Calculated properties

According to r²SCAN, Ir3Y4 in R-3m has a ħω_p of 3.66 eV, an RMS Fermi velocity of 4.97 ×10⁵ m/s, an interconnect figure of merit ρλ of 18.8 ×10⁻¹⁶ Ω m², a lowest plasma frequency ωp of 3.54 eV, a maximum plasma frequency of 3.72 eV and a ρ × λ (best axis) of 18.2 ×10⁻¹⁶ Ω m².

At the r²SCAN level, DyFeSi in P4/nmm shows a colour parameter L* of 73, a CIELAB red-green coordinate a* of 4, a CIELAB yellow-blue coordinate b* of 3 and a CIELAB chroma C* of 5.

According to r²SCAN+rVV10, Ac4Bi2N2S in C2/m has a DOS(EF) (with SOC) of 0.18 per eV per atom.

According to r²SCAN+U, Ho2Cu(SO4)2(TeO3)2 in P-1 has an electric field gradient (EFG) Vzz at sulfur nuclei of -1.75 ×10²¹ V/m², an EFG asymmetry parameter η at the S site of 0.88, a magnitude of the S quadrupole coupling constant of 2.94 MHz and a highest nuclear quadrupole resonance frequency of sulfur of 1.65 MHz.